Relaxed structures from a DFT study of these cases:
- the reaction Fe(HCOO)2* + HCOOH(g) → Fe(HCOO)3* + H* (on O) at a top Fe atom (originally bonded to 5 O) on bare α-Fe2O3(01-12)
- the reaction Fe(HCOO)3* + 3 H* (on O) → Fe vacancy holding 3 H + Fe(HCOO)3(g) at a top Fe atom (originally bonded to 5 O) on bare α-Fe2O3(01-12)
- the reaction Fe* + 3 HCOOH(g) → Fe vacancy holding 3 H + Fe(HCOO)3(g) at a top Fe atom (originally bonded to 5 O) on bare α-Fe2O3(01-12)
- the etch reaction 1/2 Fe2O3(s) + 3 HCOOH(g) → Fe(HCOO)3(g) + 1.5 H2O(g) of bulk Fe2O3 (R-3c)
- a top Fe atom (originally bonded to 5 O) carrying 2 HCOO (the surface has 2 H on its O atoms) on bare α-Fe2O3(01-12)
- a top Fe atom (originally bonded to 5 O) carrying 3 HCOO (the surface has 3 H on its O atoms) on bare α-Fe2O3(01-12)

They can include metastable forms and reference structures, such as a clean host or a free molecule. Learned potentials proposed many of the starting structures, and made any amorphous part.

A slab (C3Fe60H6O96), relaxed in r2SCAN+rVV10 with the first 50 atoms held:
165
Lattice="11.3597 0 0 0.7456 11.8824 0 0 0 30" pbc="T T F"
O 6.756 0.322 6.004
O 8.846 2.264 6
O 2.361 2.699 6.004
O 4.451 4.641 6
O 9.326 5.075 6.004
O 11.416 7.017 6
O 4.932 7.452 6.004
O 7.021 9.393 6
O 11.896 9.828 6.004
O 2.627 11.77 6
Fe 8.543 0.451 6.428
Fe 1.007 1.45 6.427
Fe 4.148 2.827 6.428
Fe 7.972 3.827 6.427
Fe 11.113 5.204 6.428
Fe 3.577 6.203 6.427
Fe 6.718 7.58 6.428
Fe 10.542 8.58 6.427
Fe 2.323 9.957 6.428
Fe 6.147 10.956 6.427
O 10.634 0.677 7.007
O 4.448 0.952 7.003
O 6.24 3.054 7.007
O 11.413 3.328 7.003
O 1.845 5.43 7.007
O 7.018 5.705 7.003
O 8.81 7.807 7.007
O 2.623 8.081 7.003
O 4.415 10.183 7.007
O 9.588 10.458 7.003
Fe 2.974 0.043 7.816
Fe 6.285 1.32 7.816
Fe 9.939 2.419 7.816
Fe 1.891 3.697 7.816
Fe 5.544 4.796 7.816
Fe 8.855 6.073 7.816
Fe 1.149 7.172 7.816
Fe 4.461 8.45 7.816
Fe 8.114 9.549 7.816
Fe 11.426 10.826 7.816
O 8.187 1.076 8.26
O 1.725 1.498 8.261
O 3.792 3.453 8.26
O 8.69 3.874 8.261
O 10.757 5.829 8.26
O 4.295 6.251 8.261
O 6.363 8.206 8.26
O 11.26 8.627 8.261
O 1.968 10.582 8.26
O 6.865 11.004 8.261
O 5.601 1.518 9.605
O 10.476 1.959 9.609
O 1.214 3.901 9.612
O 6.078 4.338 9.604
O 8.182 6.267 9.611
O 1.671 6.711 9.617
O 3.77 8.641 9.602
O 8.653 9.076 9.6
O 10.756 11.02 9.601
O 4.248 11.466 9.614
Fe 8.859 0.617 9.982
Fe 1 1.803 9.99
Fe 4.45 3.014 9.982
Fe 7.965 4.188 9.984
Fe 11.407 5.397 9.989
Fe 3.552 6.59 9.979
Fe 7.027 7.76 9.984
Fe 10.539 8.953 9.987
Fe 2.632 10.134 9.984
Fe 6.136 11.308 9.985
O 3.705 4.82 10.748
O 6.258 9.547 10.719
O 8.045 11.667 10.736
O 1.139 0.051 10.771
O 2.907 2.168 10.762
O 8.097 2.424 10.754
O 9.866 4.546 10.761
O 5.466 6.932 10.754
O 10.667 7.187 10.774
O 1.085 9.298 10.771
Fe 3.082 0.397 11.511
Fe 6.528 1.574 11.499
Fe 10.017 2.774 11.503
Fe 2.143 3.992 11.499
Fe 5.614 5.175 11.486
Fe 9.109 6.369 11.549
Fe 1.218 7.536 11.547
Fe 8.191 9.887 11.488
Fe 4.744 8.717 11.555
Fe 11.721 11.08 11.581
O 4.946 0.259 11.902
O 9.8 0.7 11.885
O 0.541 2.646 11.893
O 5.412 3.098 11.88
O 7.491 5.024 11.871
O 0.987 5.468 11.92
O 3.106 7.406 11.909
O 7.954 7.843 11.9
O 10.08 9.789 11.862
O 3.569 10.208 11.888
O 7.186 1.095 13.238
O 9.277 3.091 13.227
O 2.819 3.533 13.23
O 4.912 5.485 13.235
O 7.426 10.161 13.164
O 2.306 0.676 13.26
O 9.72 5.815 13.313
O 11.84 7.882 13.256
O 5.361 8.3 13.304
O 0.981 10.635 13.346
Fe 9.054 0.847 13.637
Fe 8.053 4.616 13.628
Fe 1.152 2.201 13.656
Fe 4.745 3.354 13.654
Fe 11.604 5.638 13.698
Fe 3.714 6.981 13.681
Fe 10.525 9.378 13.671
Fe 2.866 10.415 13.652
Fe 6.347 11.546 13.68
Fe 7.305 8.23 13.756
O 4.799 1.631 14.431
O 9.193 8.336 14.384
O 10.995 1.311 14.467
O 6.608 3.69 14.511
O 0.386 3.919 14.507
O 2.193 6.042 14.491
O 7.369 6.333 14.511
O 2.921 8.712 14.539
O 4.709 10.842 14.468
O 10.025 11.06 14.461
Fe 3.194 0.814 14.989
Fe 6.824 1.798 15.044
Fe 10.068 2.994 14.987
Fe 1.261 7.776 15.014
Fe 2.491 4.167 15.068
Fe 5.646 5.566 15.068
Fe 9.364 6.666 15.217
Fe 4.953 8.964 15.269
Fe 11.788 11.428 15.251
O 6.398 0.036 15.541
O 8.629 1.883 15.466
O 2.222 2.32 15.464
O 4.272 4.311 15.492
O 11.221 6.621 15.478
O 4.743 7.096 15.522
O 6.808 9.101 15.524
O 9.176 4.611 15.625
O 2.412 11.399 15.619
O 11.713 9.381 15.717
H 8.543 4.473 16.338
H 10.968 9.196 16.315
H 2.687 10.757 16.291
Fe 7.705 10.426 16.467
O 10.475 0.014 17.077
O 8.631 6.796 17.101
O 4.418 9.726 17.091
O 8.983 8.995 17.265
O 9.017 11.619 17.484
C 9.399 0.193 17.72
C 8.483 7.911 17.658
C 5.152 10.155 18.021
O 6.38 10.407 17.992
H 9.498 0.831 18.614
H 7.865 7.924 18.571
H 4.651 10.334 18.986

A slab (C3Fe60H6O96), relaxed in r2SCAN+rVV10 with the first 50 atoms held:
165
Lattice="11.3597 0 0 0.7456 11.8824 0 0 0 30" pbc="T T F"
O 6.756 0.322 6.004
O 8.846 2.264 6
O 2.361 2.699 6.004
O 4.451 4.641 6
O 9.326 5.075 6.004
O 11.416 7.017 6
O 4.932 7.452 6.004
O 7.021 9.393 6
O 11.896 9.828 6.004
O 2.627 11.77 6
Fe 8.543 0.451 6.428
Fe 1.007 1.45 6.427
Fe 4.148 2.827 6.428
Fe 7.972 3.827 6.427
Fe 11.113 5.204 6.428
Fe 3.577 6.203 6.427
Fe 6.718 7.58 6.428
Fe 10.542 8.58 6.427
Fe 2.323 9.957 6.428
Fe 6.147 10.956 6.427
O 10.634 0.677 7.007
O 4.448 0.952 7.003
O 6.24 3.054 7.007
O 11.413 3.328 7.003
O 1.845 5.43 7.007
O 7.018 5.705 7.003
O 8.81 7.807 7.007
O 2.623 8.081 7.003
O 4.415 10.183 7.007
O 9.588 10.458 7.003
Fe 2.974 0.043 7.816
Fe 6.285 1.32 7.816
Fe 9.939 2.419 7.816
Fe 1.891 3.697 7.816
Fe 5.544 4.796 7.816
Fe 8.855 6.073 7.816
Fe 1.149 7.172 7.816
Fe 4.461 8.45 7.816
Fe 8.114 9.549 7.816
Fe 11.426 10.826 7.816
O 8.187 1.076 8.26
O 1.725 1.498 8.261
O 3.792 3.453 8.26
O 8.69 3.874 8.261
O 10.757 5.829 8.26
O 4.295 6.251 8.261
O 6.363 8.206 8.26
O 11.26 8.627 8.261
O 1.968 10.582 8.26
O 6.865 11.004 8.261
O 5.603 1.516 9.608
O 10.478 1.964 9.606
O 1.214 3.904 9.612
O 6.077 4.335 9.606
O 8.18 6.265 9.612
O 1.668 6.71 9.616
O 3.771 8.639 9.6
O 8.65 9.074 9.601
O 10.755 11.021 9.6
O 4.254 11.468 9.612
Fe 8.858 0.619 9.983
Fe 1.002 1.805 9.99
Fe 4.453 3.012 9.982
Fe 7.965 4.186 9.986
Fe 11.404 5.399 9.99
Fe 3.548 6.587 9.978
Fe 7.028 7.757 9.983
Fe 10.536 8.952 9.986
Fe 2.634 10.135 9.983
Fe 6.141 11.308 9.987
O 3.706 4.819 10.747
O 6.26 9.545 10.719
O 8.047 11.664 10.741
O 1.144 0.052 10.766
O 2.91 2.171 10.761
O 8.095 2.422 10.76
O 9.863 4.548 10.764
O 5.467 6.927 10.752
O 10.661 7.186 10.773
O 1.086 9.297 10.767
Fe 3.096 0.404 11.506
Fe 6.526 1.567 11.511
Fe 10.019 2.78 11.501
Fe 2.14 4.003 11.499
Fe 5.617 5.169 11.486
Fe 1.206 7.536 11.549
Fe 4.745 8.708 11.544
Fe 8.189 9.885 11.494
Fe 9.104 6.368 11.556
Fe 11.725 11.08 11.571
O 4.954 0.255 11.916
O 9.809 0.709 11.868
O 0.544 2.655 11.887
O 5.411 3.091 11.886
O 7.49 5.023 11.88
O 0.977 5.473 11.928
O 3.097 7.4 11.898
O 7.951 7.843 11.911
O 10.08 9.784 11.859
O 3.583 10.208 11.873
O 9.279 3.087 13.238
O 2.823 3.535 13.23
O 4.908 5.471 13.233
O 7.42 10.15 13.172
O 2.325 0.687 13.257
O 7.187 1.086 13.252
O 9.701 5.834 13.324
O 11.82 7.891 13.254
O 5.341 8.28 13.295
O 1.022 10.65 13.317
Fe 9.066 0.88 13.617
Fe 1.168 2.219 13.644
Fe 8.055 4.62 13.643
Fe 2.898 10.422 13.631
Fe 4.753 3.337 13.665
Fe 11.571 5.651 13.709
Fe 3.699 6.958 13.662
Fe 10.502 9.38 13.675
Fe 6.363 11.538 13.714
Fe 7.28 8.227 13.757
O 11.012 1.337 14.443
O 9.164 8.377 14.445
O 10.087 11.093 14.383
O 4.821 1.612 14.461
O 6.612 3.682 14.52
O 0.383 3.931 14.512
O 2.175 6.045 14.491
O 7.359 6.336 14.532
O 2.909 8.71 14.513
O 4.713 10.838 14.478
Fe 3.196 0.819 14.994
Fe 10.075 3.001 15.004
Fe 1.248 7.778 15.01
Fe 6.833 1.77 15.066
Fe 2.486 4.174 15.066
Fe 5.636 5.553 15.065
Fe 11.849 11.444 15.17
Fe 9.322 6.708 15.283
Fe 4.872 8.923 15.268
O 8.636 1.882 15.491
O 2.224 2.326 15.462
O 4.269 4.296 15.492
O 11.197 6.642 15.48
O 4.697 7.062 15.513
O 6.713 9.06 15.51
O 6.459 0 15.594
O 9.172 4.626 15.633
O 2.432 11.417 15.625
O 11.74 9.414 15.686
H 8.538 4.466 16.342
H 11.004 9.317 16.31
H 2.695 10.731 16.26
Fe 7.472 10.317 16.584
O 10.465 0.096 17.003
O 8.674 6.892 17.142
O 4.206 9.654 17.065
O 9.378 10.722 17.067
C 10.028 11.754 17.367
C 4.807 10.375 17.91
O 5.988 10.782 17.868
H 8.813 0.619 18.024
O 7.844 8.806 18.01
C 8.164 7.61 18.052
H 4.214 10.692 18.783
H 7.997 7.085 19.009

A slab (C3Fe60H6O96), relaxed in r2SCAN+rVV10 with the first 50 atoms held:
165
Lattice="11.3597 0 0 0.7456 11.8824 0 0 0 30" pbc="T T F"
O 6.756 0.322 6.004
O 8.846 2.264 6
O 2.361 2.699 6.004
O 4.451 4.641 6
O 9.326 5.075 6.004
O 11.416 7.017 6
O 4.932 7.452 6.004
O 7.021 9.393 6
O 11.896 9.828 6.004
O 2.627 11.77 6
Fe 8.543 0.451 6.428
Fe 1.007 1.45 6.427
Fe 4.148 2.827 6.428
Fe 7.972 3.827 6.427
Fe 11.113 5.204 6.428
Fe 3.577 6.203 6.427
Fe 6.718 7.58 6.428
Fe 10.542 8.58 6.427
Fe 2.323 9.957 6.428
Fe 6.147 10.956 6.427
O 10.634 0.677 7.007
O 4.448 0.952 7.003
O 6.24 3.054 7.007
O 11.413 3.328 7.003
O 1.845 5.43 7.007
O 7.018 5.705 7.003
O 8.81 7.807 7.007
O 2.623 8.081 7.003
O 4.415 10.183 7.007
O 9.588 10.458 7.003
Fe 2.974 0.043 7.816
Fe 6.285 1.32 7.816
Fe 9.939 2.419 7.816
Fe 1.891 3.697 7.816
Fe 5.544 4.796 7.816
Fe 8.855 6.073 7.816
Fe 1.149 7.172 7.816
Fe 4.461 8.45 7.816
Fe 8.114 9.549 7.816
Fe 11.426 10.826 7.816
O 8.187 1.076 8.26
O 1.725 1.498 8.261
O 3.792 3.453 8.26
O 8.69 3.874 8.261
O 10.757 5.829 8.26
O 4.295 6.251 8.261
O 6.363 8.206 8.26
O 11.26 8.627 8.261
O 1.968 10.582 8.26
O 6.865 11.004 8.261
O 5.605 1.516 9.603
O 10.474 1.952 9.608
O 1.211 3.901 9.607
O 6.081 4.342 9.605
O 8.176 6.27 9.609
O 1.679 6.715 9.609
O 3.78 8.646 9.609
O 8.645 9.078 9.603
O 10.749 11.012 9.6
O 4.25 11.462 9.613
Fe 8.861 0.614 9.98
Fe 0.999 1.797 9.992
Fe 4.449 3.011 9.981
Fe 7.969 4.187 9.987
Fe 11.403 5.397 9.988
Fe 3.56 6.592 9.98
Fe 7.019 7.766 9.988
Fe 10.531 8.954 9.984
Fe 2.639 10.139 9.989
Fe 6.135 11.31 9.986
O 3.711 4.822 10.746
O 6.254 9.552 10.735
O 8.047 11.664 10.743
O 1.135 0.043 10.765
O 2.903 2.167 10.751
O 8.099 2.42 10.756
O 9.868 4.534 10.751
O 5.467 6.94 10.773
O 10.666 7.188 10.758
O 1.086 9.299 10.762
Fe 3.075 0.393 11.522
Fe 6.54 1.569 11.497
Fe 10.012 2.772 11.506
Fe 2.138 3.995 11.481
Fe 5.637 5.176 11.486
Fe 9.093 6.377 11.528
Fe 1.208 7.543 11.528
Fe 8.196 9.883 11.504
Fe 4.747 8.738 11.583
Fe 11.713 11.063 11.577
O 4.95 0.261 11.897
O 9.805 0.693 11.88
O 0.53 2.654 11.886
O 5.406 3.087 11.864
O 7.503 5.019 11.886
O 1.002 5.482 11.903
O 3.102 7.411 11.894
O 7.944 7.849 11.904
O 10.078 9.781 11.884
O 3.574 10.218 11.927
O 2.309 0.743 13.217
O 2.802 3.555 13.215
O 4.907 5.47 13.239
O 9.75 5.833 13.234
O 7.42 10.148 13.179
O 7.188 1.103 13.252
O 9.263 3.032 13.262
O 0.498 7.873 13.253
O 0.968 10.623 13.324
O 5.336 8.252 13.379
Fe 9.101 0.854 13.641
Fe 4.685 3.331 13.599
Fe 3.714 6.99 13.629
Fe 1.114 2.207 13.656
Fe 8.122 4.607 13.659
Fe 11.591 5.691 13.664
Fe 10.503 9.391 13.726
Fe 2.819 10.43 13.716
Fe 6.352 11.555 13.656
Fe 7.358 8.205 13.793
O 4.745 1.624 14.444
O 9.206 8.276 14.414
O 10.95 1.364 14.509
O 6.58 3.682 14.464
O 0.413 3.963 14.474
O 2.248 6.067 14.53
O 7.342 6.345 14.513
O 4.756 10.852 14.47
O 10.051 11.099 14.494
O 2.969 8.683 14.56
Fe 3.074 0.784 15.03
Fe 6.676 1.81 14.999
Fe 10.093 3.156 15.022
Fe 5.722 5.426 15.023
Fe 1.264 7.781 15.008
Fe 2.483 4.182 15.059
Fe 4.964 9.094 15.231
Fe 9.372 6.542 15.296
Fe 11.938 11.452 15.271
O 2.442 11.43 15.445
O 2.188 2.353 15.468
O 4.264 4.324 15.519
O 9.14 4.646 15.463
O 11.245 6.602 15.475
O 6.822 9.111 15.533
O 6.405 0.053 15.556
O 8.559 1.878 15.585
O 4.808 7.046 15.693
O 11.687 9.376 15.662
H 8.649 1.135 16.235
H 4.118 6.826 16.331
H 10.948 9.193 16.267
Fe 7.715 10.44 16.455
O 8.746 6.896 17.172
O 9.065 9.112 17.249
O 4.54 9.53 17.164
O 11.407 11.73 17.2
O 9.176 11.775 17.337
C 8.596 8.021 17.689
C 10.322 11.565 17.812
O 6.45 10.413 18.005
C 5.258 10.006 18.073
H 8.005 8.061 18.619
H 10.394 11.236 18.861
H 4.791 10.084 19.068

A slab (C3Fe60H6O96), relaxed in r2SCAN+rVV10 with the first 50 atoms held:
165
Lattice="11.3597 0 0 0.7456 11.8824 0 0 0 30" pbc="T T F"
O 6.756 0.322 6.004
O 8.846 2.264 6
O 2.361 2.699 6.004
O 4.451 4.641 6
O 9.326 5.075 6.004
O 11.416 7.017 6
O 4.932 7.452 6.004
O 7.021 9.393 6
O 11.896 9.828 6.004
O 2.627 11.77 6
Fe 8.543 0.451 6.428
Fe 1.007 1.45 6.427
Fe 4.148 2.827 6.428
Fe 7.972 3.827 6.427
Fe 11.113 5.204 6.428
Fe 3.577 6.203 6.427
Fe 6.718 7.58 6.428
Fe 10.542 8.58 6.427
Fe 2.323 9.957 6.428
Fe 6.147 10.956 6.427
O 10.634 0.677 7.007
O 4.448 0.952 7.003
O 6.24 3.054 7.007
O 11.413 3.328 7.003
O 1.845 5.43 7.007
O 7.018 5.705 7.003
O 8.81 7.807 7.007
O 2.623 8.081 7.003
O 4.415 10.183 7.007
O 9.588 10.458 7.003
Fe 2.974 0.043 7.816
Fe 6.285 1.32 7.816
Fe 9.939 2.419 7.816
Fe 1.891 3.697 7.816
Fe 5.544 4.796 7.816
Fe 8.855 6.073 7.816
Fe 1.149 7.172 7.816
Fe 4.461 8.45 7.816
Fe 8.114 9.549 7.816
Fe 11.426 10.826 7.816
O 8.187 1.076 8.26
O 1.725 1.498 8.261
O 3.792 3.453 8.26
O 8.69 3.874 8.261
O 10.757 5.829 8.26
O 4.295 6.251 8.261
O 6.363 8.206 8.26
O 11.26 8.627 8.261
O 1.968 10.582 8.26
O 6.865 11.004 8.261
O 5.603 1.515 9.605
O 10.475 1.961 9.607
O 1.213 3.899 9.603
O 6.08 4.338 9.61
O 8.176 6.254 9.603
O 1.672 6.713 9.618
O 3.774 8.646 9.611
O 8.654 9.085 9.605
O 10.745 11.014 9.608
O 4.255 11.467 9.61
Fe 8.857 0.636 9.982
Fe 0.996 1.796 9.992
Fe 4.462 3.014 9.98
Fe 7.963 4.175 9.988
Fe 11.421 5.391 9.979
Fe 3.559 6.576 9.983
Fe 7.027 7.75 9.972
Fe 10.534 8.95 9.989
Fe 2.626 10.149 9.991
Fe 6.139 11.315 9.987
O 2.911 2.172 10.749
O 3.705 4.817 10.745
O 6.271 9.55 10.724
O 8.052 11.674 10.745
O 1.135 0.047 10.758
O 8.092 2.426 10.766
O 9.872 4.538 10.763
O 5.467 6.926 10.757
O 10.667 7.182 10.767
O 1.077 9.295 10.774
Fe 3.105 0.41 11.507
Fe 6.527 1.571 11.54
Fe 10.023 2.776 11.527
Fe 2.152 3.97 11.497
Fe 5.642 5.162 11.505
Fe 9.126 6.308 11.537
Fe 1.2 7.545 11.536
Fe 4.734 8.726 11.525
Fe 8.207 9.921 11.488
Fe 11.684 11.085 11.558
O 7.971 7.81 11.828
O 4.969 0.252 11.914
O 9.79 0.716 11.866
O 0.547 2.659 11.886
O 5.396 3.095 11.884
O 7.511 5.014 11.92
O 0.99 5.459 11.903
O 3.088 7.399 11.904
O 10.071 9.795 11.93
O 3.586 10.223 11.892
O 2.349 0.739 13.226
O 2.818 3.557 13.227
O 4.889 5.485 13.226
O 7.426 10.093 13.216
O 7.16 1.095 13.274
O 9.285 3.035 13.289
O 9.729 5.85 13.292
O 11.791 7.808 13.29
O 5.408 8.288 13.263
O 0.988 10.676 13.27
Fe 9.048 0.972 13.614
Fe 11.592 5.667 13.642
Fe 7.38 8.155 13.572
Fe 2.853 10.529 13.643
Fe 1.093 2.202 13.678
Fe 4.719 3.312 13.661
Fe 8.129 4.513 13.695
Fe 3.629 6.886 13.654
Fe 6.425 11.576 13.713
Fe 10.491 9.376 13.79
O 10.98 1.311 14.414
O 9.13 8.292 14.376
O 2.948 8.727 14.45
O 4.798 1.582 14.514
O 6.568 3.708 14.475
O 0.379 3.972 14.539
O 2.117 6.072 14.533
O 4.806 10.807 14.49
O 7.302 6.396 14.565
O 9.994 11.174 14.588
Fe 3.111 0.782 15.046
Fe 1.266 7.958 14.993
Fe 4.836 8.921 15
Fe 2.46 4.16 15.057
Fe 5.616 5.554 15.064
Fe 12.007 11.37 15.192
Fe 6.652 1.905 15.258
Fe 10.088 3.058 15.265
Fe 9.14 6.55 15.3
O 8.568 1.737 15.469
O 2.193 2.337 15.471
O 4.245 4.32 15.476
O 9.116 4.664 15.522
O 4.718 7.113 15.497
O 11.707 9.458 15.495
O 2.485 11.422 15.471
O 7.317 11.779 15.587
O 11.149 6.649 15.67
H 6.835 10.245 16.028
O 6.47 9.312 16.086
Fe 9.069 11.709 16.249
H 11.404 5.926 16.256
H 7.133 8.719 16.505
O 10.493 0.218 16.985
O 8.659 7.758 16.951
O 10.747 2.465 17.084
O 6.4 2.296 17.203
C 9.414 8.754 17.177
O 9.005 9.939 17.176
H 10.473 8.569 17.392
C 10.807 1.313 17.558
O 7.859 0.769 18.007
C 7.036 1.711 18.12
H 11.164 1.226 18.595
H 6.844 2.071 19.142

A slab (C3Fe60H6O96), relaxed in r2SCAN+rVV10 with the first 50 atoms held:
165
Lattice="11.3597 0 0 0.7456 11.8824 0 0 0 30" pbc="T T F"
O 6.756 0.322 6.004
O 8.846 2.264 6
O 2.361 2.699 6.004
O 4.451 4.641 6
O 9.326 5.075 6.004
O 11.416 7.017 6
O 4.932 7.452 6.004
O 7.021 9.393 6
O 11.896 9.828 6.004
O 2.627 11.77 6
Fe 8.543 0.451 6.428
Fe 1.007 1.45 6.427
Fe 4.148 2.827 6.428
Fe 7.972 3.827 6.427
Fe 11.113 5.204 6.428
Fe 3.577 6.203 6.427
Fe 6.718 7.58 6.428
Fe 10.542 8.58 6.427
Fe 2.323 9.957 6.428
Fe 6.147 10.956 6.427
O 10.634 0.677 7.007
O 4.448 0.952 7.003
O 6.24 3.054 7.007
O 11.413 3.328 7.003
O 1.845 5.43 7.007
O 7.018 5.705 7.003
O 8.81 7.807 7.007
O 2.623 8.081 7.003
O 4.415 10.183 7.007
O 9.588 10.458 7.003
Fe 2.974 0.043 7.816
Fe 6.285 1.32 7.816
Fe 9.939 2.419 7.816
Fe 1.891 3.697 7.816
Fe 5.544 4.796 7.816
Fe 8.855 6.073 7.816
Fe 1.149 7.172 7.816
Fe 4.461 8.45 7.816
Fe 8.114 9.549 7.816
Fe 11.426 10.826 7.816
O 8.187 1.076 8.26
O 1.725 1.498 8.261
O 3.792 3.453 8.26
O 8.69 3.874 8.261
O 10.757 5.829 8.26
O 4.295 6.251 8.261
O 6.363 8.206 8.26
O 11.26 8.627 8.261
O 1.968 10.582 8.26
O 6.865 11.004 8.261
O 5.602 1.517 9.606
O 10.472 1.953 9.611
O 1.21 3.896 9.612
O 6.081 4.34 9.604
O 8.179 6.266 9.609
O 1.677 6.714 9.612
O 3.773 8.644 9.601
O 8.652 9.078 9.602
O 10.753 11.015 9.602
O 4.247 11.468 9.615
Fe 8.86 0.612 9.979
Fe 0.995 1.799 9.99
Fe 4.449 3.017 9.983
Fe 7.968 4.187 9.987
Fe 11.405 5.4 9.988
Fe 3.557 6.588 9.982
Fe 7.029 7.764 9.984
Fe 10.538 8.95 9.987
Fe 2.637 10.136 9.983
Fe 6.136 11.307 9.985
O 3.707 4.82 10.747
O 6.26 9.552 10.724
O 8.046 11.665 10.741
O 1.135 0.048 10.773
O 2.903 2.167 10.762
O 8.1 2.42 10.761
O 9.871 4.534 10.754
O 5.471 6.935 10.756
O 10.668 7.187 10.761
O 1.087 9.302 10.773
Fe 3.074 0.402 11.515
Fe 6.526 1.572 11.494
Fe 10.01 2.779 11.506
Fe 2.138 3.992 11.489
Fe 5.641 5.179 11.483
Fe 9.099 6.367 11.541
Fe 1.221 7.539 11.538
Fe 8.197 9.883 11.496
Fe 4.75 8.716 11.562
Fe 11.723 11.062 11.59
O 4.942 0.255 11.905
O 9.805 0.689 11.882
O 0.528 2.644 11.899
O 5.407 3.096 11.866
O 7.506 5.019 11.888
O 0.996 5.476 11.901
O 3.112 7.413 11.906
O 7.952 7.849 11.898
O 10.084 9.783 11.883
O 3.571 10.21 11.89
O 7.177 1.099 13.245
O 2.8 3.537 13.221
O 4.909 5.482 13.232
O 9.75 5.825 13.244
O 7.444 10.151 13.179
O 2.293 0.687 13.262
O 9.258 3.021 13.274
O 11.843 7.881 13.251
O 5.367 8.306 13.313
O 0.99 10.66 13.355
Fe 9.07 0.884 13.612
Fe 4.706 3.401 13.611
Fe 1.114 2.201 13.668
Fe 8.075 4.613 13.685
Fe 11.593 5.676 13.667
Fe 3.725 6.982 13.675
Fe 10.493 9.357 13.71
Fe 2.879 10.413 13.656
Fe 6.342 11.522 13.662
Fe 7.341 8.203 13.776
O 4.768 1.655 14.414
O 9.194 8.274 14.416
O 10.959 1.353 14.529
O 6.58 3.69 14.474
O 0.411 3.946 14.488
O 2.207 6.05 14.479
O 7.343 6.345 14.51
O 2.928 8.715 14.543
O 4.712 10.847 14.466
O 10.026 11.093 14.479
Fe 3.174 0.827 14.985
Fe 6.671 1.827 14.989
Fe 10.081 3.159 15.027
Fe 1.267 7.766 15.007
Fe 2.479 4.182 15.063
Fe 5.649 5.562 15.083
Fe 11.806 11.439 15.218
Fe 9.367 6.54 15.288
Fe 4.955 8.956 15.263
O 2.207 2.33 15.467
O 4.262 4.316 15.485
O 9.138 4.645 15.478
O 11.239 6.601 15.476
O 4.745 7.096 15.53
O 6.806 9.109 15.536
O 6.375 0.061 15.551
O 8.556 1.868 15.578
O 2.419 11.405 15.619
O 11.686 9.369 15.669
H 8.632 1.13 16.235
H 10.95 9.173 16.274
H 2.684 10.774 16.305
Fe 7.678 10.443 16.454
O 4.438 9.743 17.095
O 8.732 6.906 17.164
O 11.368 11.684 17.193
O 9.028 9.124 17.253
O 9.14 11.784 17.347
C 8.565 8.026 17.683
C 10.285 11.565 17.82
C 5.166 10.172 18.026
O 6.397 10.432 17.999
H 7.964 8.057 18.606
H 10.36 11.269 18.878
H 4.666 10.348 18.991
